DFT results

With PBEsol (partly with r2SCAN force constants) + T-matrix and Boltzmann transport, we obtain for the Ag interstitial (Ag$_{\mathrm{i}}$) in c-elemental silicon (charge +1, no free-carrier scattering) (remark: the same calculation in r2SCAN missed its lab check on dopants that give free carriers) a critical defect concentration for a 10% drop in κ$_L$ at room temperature of 2.1e+18 per cm³ and a critical defect concentration for a 50% drop in κ$_L$ at room temperature of 5.7e+19 per cm³. Calculations on Mo self-diffusion along the metastable form of the coincidence interface of Mo(110) with two sheets of graphene (matched at 16:22 surface cells, rotated by 6.2°, graphene strained by -0.1% and -2.6%) with rev-vdW-DF2 (remark: the same calculation in r2SCAN missed its lab check; an idealized interface; the clean interface may be only metastable) yield a sum of migration energy along [-111] and any defect formation energy of 2.16 eV, a sum of migration energy along [1-12] and any defect formation energy of 2.16 eV and an activation energy difference relative to bulk diffusion, along the easiest direction of -1.89 eV.